r2SCAN run on low-density amorphous structure of InGaZnO4 at 4.75 grams per cubic centimetre, O atom (bonded to 1 Ga and 2 Zn; 3.82 Å from the defect) at interstitial H (charge -1; as a hydroxyl; nearest metals Zn at 2.6 Å, Zn at 2.7 Å, In at 3.0 Å, Ga at 3.5 Å and In at 3.8 Å) (remark: such values missed their lab check; a learned potential made the glass; the structure isn't a minimum in HSE06; metals trap two of the electrons, and in HSE06 such forms are almost never as stable as charge +1; includes a lasting rearrangement of the glass) finished: quadrupole coupling C_Q of ¹⁷O = 5.68 MHz, field-gradient asymmetry η = 0.36
HSE06 on r2SCAN geometries run on amorphous Ga-Zn-O with Ga:Zn = 2:1, O atom (bonded to 2 Ga and 2 Zn; 2.92 Å from the defect) at an O vacancy (charge +2; the missing O was bonded to 2 Ga and 1 Zn; nearest metals Zn at 2.2 Å, Ga at 2.9 Å, Ga at 3.4 Å, Ga at 3.4 Å and Zn at 3.4 Å) (remark: such values missed their lab check; a learned potential made the glass; includes a lasting rearrangement of the glass) finished: quadrupole coupling C_Q of ¹⁷O = 3.00 MHz
LAK on r2SCAN geometries run on amorphous In-Ga-Zn oxide (In:Ga:Zn = 3:2:1), O atom (bonded to 2 In and 2 Zn; 3.90 Å from the defect) at interstitial H (charge +1; as a hydroxyl; nearest metals Ga at 2.4 Å, Zn at 2.7 Å, In at 2.7 Å, Ga at 2.8 Å and In at 3.2 Å) (remark: such values missed their lab check; a learned potential made the glass) finished: quadrupole coupling C_Q of ¹⁷O = -1.47 MHz
r2SCAN run on amorphous In-Ga-Zn oxide (In:Ga:Zn = 5:1:3), O atom (bonded to 3 In and 1 Zn at 1.94 to 2.36 Å), defect-free, quenched sample 5 (remark: such values missed their lab check; a learned potential made the glass) finished: quadrupole coupling C_Q of ¹⁷O = 2.26 MHz, field-gradient asymmetry η = 0.14
HSE06 on r2SCAN geometries run on amorphous In-Zn-O with In:Zn = 1:2, O atom (bonded to 4 Zn; 3.42 Å from the defect) at an O vacancy (charge +2; the missing O was bonded to 2 In and 2 Zn; nearest metals In at 2.2 Å, Zn at 2.2 Å, In at 2.3 Å, Zn at 2.8 Å and Zn at 3.4 Å) (remark: such values missed their lab check; a learned potential made the glass) finished: quadrupole coupling C_Q of ¹⁷O = -3.43 MHz
HSE06 on r2SCAN geometries run on amorphous In-Ga-Zn oxide (In:Ga:Zn = 3:1:1), O atom (bonded to 3 In at 2.02 to 2.08 Å), defect-free, quenched sample 5 (remark: such values missed their lab check; a learned potential made the glass) finished: quadrupole coupling C_Q of ¹⁷O = 5.30 MHz
LAK on r2SCAN geometries run on amorphous In-Zn oxide (In:Zn = 2:1), O atom (bonded to 2 In and 2 Zn; 3.05 Å from the defect) at interstitial H (charge -1; as H on metal; nearest metals In at 1.9 Å, In at 1.9 Å, In at 2.5 Å, In at 3.1 Å and In at 3.4 Å) (remark: such values missed their lab check; a learned potential made the glass; the structure isn't a minimum in HSE06; usually not the lowest form at this charge; includes a lasting rearrangement of the glass; the sign means little, as η is near 1) finished: quadrupole coupling C_Q of ¹⁷O = 1.51 MHz
LAK on r2SCAN geometries run on amorphous In-Ga-O with In:Ga = 1:5, O atom (bonded to 1 In and 2 Ga; 3.89 Å from the defect) at interstitial H (charge -1; as a hydroxyl; nearest metals In at 2.5 Å, Ga at 2.6 Å, Ga at 2.6 Å, In at 3.0 Å and Ga at 3.2 Å) (remark: such values missed their lab check; a learned potential made the glass; metals trap two of the electrons, and in HSE06 such forms are almost never as stable as charge +1) finished: quadrupole coupling C_Q of ¹⁷O = 4.67 MHz